At the AM05 level, tetragonal La1 N2 Y1 (P4/mmm, tetragonal) shows an energy of mixing from LaN and YN in the Fm-3m structure of 84.63 meV/atom.
At the PET-OMat-S (machine-learned potential) level, cubic La1 N4 Y3 (Pm-3m, cubic) shows an energy of mixing from LaN and YN in the Fm-3m structure of 66.19 meV/atom.
At the r2SCAN meta-GGA level, cubic La3 N4 Y1 (Pm-3m, cubic) (remark: doubtful: the cell and its end members may not have kept one structure) shows an energy of mixing from LaN and YN in the Fm-3m structure of 64.05 meV/atom.